compound  space group  functional  result
orthorhombic Bi2Pd6Te  Immm, orthorhombic  r²SCAN  average volume of palladium atoms by Bader partitioning 18.7 Å³; average volume of bismuth atoms by Bader partitioning 21.7 Å³; average volume of tellurium atoms by Bader partitioning 21.1 Å³
tetragonal IrMnYbGe2  I-4m2, tetragonal  r²SCAN  average volume of ytterbium atoms by Bader partitioning 15.7 Å³; average volume of manganese atoms by Bader partitioning 12.2 Å³; average volume of iridium atoms by Bader partitioning 22.6 Å³; average volume of germanium atoms by Bader partitioning 18.5 Å³
triclinic C10H22O2Sn  P-1, triclinic  r2SCAN+rVV10  average volume of tin atoms by Bader partitioning 24.7 Å³; average volume of hydrogen atoms by Bader partitioning 7.0 Å³; average volume of carbon atoms by Bader partitioning 8.3 Å³; average volume of oxygen atoms by Bader partitioning 13.2 Å³
trigonal PtMnPbO6  P-31c, trigonal  r²SCAN  average volume of lead atoms by Bader partitioning 14.6 Å³; average volume of manganese atoms by Bader partitioning 6.6 Å³; average volume of platinum atoms by Bader partitioning 12.1 Å³; average volume of oxygen atoms by Bader partitioning 11.6 Å³
rhombohedral IrSrO3  R-3c, rhombohedral  r²SCAN  average volume of strontium atoms by Bader partitioning 15.1 Å³; average volume of iridium atoms by Bader partitioning 12.1 Å³; average volume of oxygen atoms by Bader partitioning 11.4 Å³
C13H8N3O7Re  P-1  r2SCAN+rVV10  average volume of rhenium atoms by Bader partitioning 13.8 Å³; average volume of carbon atoms by Bader partitioning 9.2 Å³; average volume of oxygen atoms by Bader partitioning 17.8 Å³; average volume of nitrogen atoms by Bader partitioning 12.6 Å³; average volume of hydrogen atoms by Bader partitioning 4.9 Å³
Li2P2Se6  C2/m  r²SCAN  average volume of lithium atoms by Bader partitioning 4.3 Å³; average volume of phosphorus atoms by Bader partitioning 15.2 Å³; average volume of selenium atoms by Bader partitioning 33.8 Å³
monoclinic Cu3ZnP4O14  P21/c, monoclinic  r2SCAN+U  average volume of copper atoms by Bader partitioning 9.4 Å³; average volume of zinc atoms by Bader partitioning 12.3 Å³; average volume of phosphorus atoms by Bader partitioning 2.8 Å³; average volume of oxygen atoms by Bader partitioning 13.8 Å³
orthorhombic Au3Cu2Pd3  Immm, orthorhombic  r²SCAN  average volume of palladium atoms by Bader partitioning 15.3 Å³; average volume of copper atoms by Bader partitioning 10.8 Å³; average volume of gold atoms by Bader partitioning 17.5 Å³
C11H16Cl2N2O2Zn  P-1  r2SCAN+rVV10  average volume of nitrogen atoms by Bader partitioning 11.3 Å³; average volume of hydrogen atoms by Bader partitioning 5.6 Å³; average volume of zinc atoms by Bader partitioning 11.3 Å³; average volume of carbon atoms by Bader partitioning 9.3 Å³; average volume of oxygen atoms by Bader partitioning 15.2 Å³; average volume of chlorine atoms by Bader partitioning 32.6 Å³
triclinic TlKGeTe3  P-1, triclinic  r2SCAN+rVV10  average volume of potassium atoms by Bader partitioning 22.5 Å³; average volume of thallium atoms by Bader partitioning 32.9 Å³; average volume of germanium atoms by Bader partitioning 20.3 Å³; average volume of tellurium atoms by Bader partitioning 45.4 Å³
monoclinic Nb2TaHfC4  P2/m, monoclinic  r²SCAN  average volume of hafnium atoms by Bader partitioning 10.6 Å³; average volume of tantalum atoms by Bader partitioning 10.9 Å³; average volume of niobium atoms by Bader partitioning 11.0 Å³; average volume of carbon atoms by Bader partitioning 12.1 Å³